First-principles data

1. AlH2(Me-amd) adsorbed on Al/Ni-terminated NiAl(110), Me-amd: N,N'-dimethylacetamidinate: detailed balance with unit sticking on rev-vdW-DF2 (remark: this method missed its lab check on binding energies) log10(k_des/s⁻¹) at 200 °C -4.7, log10(k_des/s⁻¹) at 300 °C -0.9, log10(k_des/s⁻¹) at 400 °C 1.8
2. cyclic CH2CH2CH2CHCH adsorbed on the Mo(321) surface: detailed balance with unit sticking on optB88-vdW//rev-vdW-DF2 (remark: the same calculation in rev-vdW-DF2 missed its lab check on binding energies) log10(k_des/s⁻¹) at 200 °C -2.2, log10(k_des/s⁻¹) at 300 °C 1.2, log10(k_des/s⁻¹) at 400 °C 3.6
3. SiH4 on Si-terminated hexagonal MoSi2(10-11): detailed balance with unit sticking on r2SCAN+rVV10//rev-vdW-DF2 (remark: the same calculation in rev-vdW-DF2 missed its lab check on binding energies) log10(k_des/s⁻¹) at 200 °C 11.5, log10(k_des/s⁻¹) at 300 °C 11.7, log10(k_des/s⁻¹) at 400 °C 11.8
4. CH3CHCO adsorbed on Co(0001): detailed balance with unit sticking on rev-vdW-DF2 (remark: this method missed its lab check on binding energies) log10(k_des/s⁻¹) at 200 °C 1.0, log10(k_des/s⁻¹) at 300 °C 4.0, log10(k_des/s⁻¹) at 400 °C 6.0
5. BH2N(C(CH3)(NCH(CH3)2))(CH(CH3)2) surface species on Cu(111): detailed balance with unit sticking on rev-vdW-DF2 (remark: this method missed its lab check on binding energies) log10(k_des/s⁻¹) at 200 °C 9.1, log10(k_des/s⁻¹) at 300 °C 10.9, log10(k_des/s⁻¹) at 400 °C 12.2
6. SiFI3 adsorbed on the Si/Ti termination of Ti5Si3(0001): detailed balance with unit sticking on RPBE//rev-vdW-DF2 (remark: the same calculation in rev-vdW-DF2 missed its lab check on binding energies; some starts fell apart, so it may be short-lived) log10(k_des/s⁻¹) at 200 °C 11.4, log10(k_des/s⁻¹) at 300 °C 12.1, log10(k_des/s⁻¹) at 400 °C 12.6
7. SiBr4 adsorbed on Si-terminated t-WSi2(112): detailed balance with unit sticking on rev-vdW-DF2 (remark: this method missed its lab check on binding energies) log10(k_des/s⁻¹) at 200 °C 11.6, log10(k_des/s⁻¹) at 300 °C 12.4, log10(k_des/s⁻¹) at 400 °C 12.9
8. SiF2 adsorbed on the Co/Si termination of CoSi(100): detailed balance with unit sticking on rev-vdW-DF2 (remark: this method missed its lab check on binding energies) log10(k_des/s⁻¹) at 200 °C -5.5, log10(k_des/s⁻¹) at 300 °C -1.7, log10(k_des/s⁻¹) at 400 °C 0.9
9. SiH4 adspecies on the Si termination of C54 TiSi2(111): detailed balance with unit sticking on optB88-vdW//rev-vdW-DF2 (remark: the same calculation in rev-vdW-DF2 missed its lab check on binding energies; a pose with a barely broken bond is lower; some starts fell apart, so it may be short-lived) log10(k_des/s⁻¹) at 200 °C 11.2, log10(k_des/s⁻¹) at 300 °C 11.5, log10(k_des/s⁻¹) at 400 °C 11.6
10. AlH(CH3)F adsorbed on Al-terminated RuAl(100): detailed balance with unit sticking on rev-vdW-DF2 (remark: this method missed its lab check on binding energies) log10(k_des/s⁻¹) at 200 °C -5.9, log10(k_des/s⁻¹) at 300 °C -1.7, log10(k_des/s⁻¹) at 400 °C 1.2
11. BH2OH on Ru(0001): detailed balance with unit sticking on rev-vdW-DF2 (remark: this method missed its lab check on binding energies) log10(k_des/s⁻¹) at 200 °C -5.3, log10(k_des/s⁻¹) at 300 °C -1.4, log10(k_des/s⁻¹) at 400 °C 1.3
12. CpH(ads) on Rh(211): detailed balance with unit sticking on RPBE//rev-vdW-DF2 (remark: the same calculation in rev-vdW-DF2 missed its lab check on binding energies) log10(k_des/s⁻¹) at 200 °C 2.3, log10(k_des/s⁻¹) at 300 °C 5.0, log10(k_des/s⁻¹) at 400 °C 6.8